## CuGa2SiN4 (P-6m2)
PBEsol results
volume: 10.3 Å³ per atom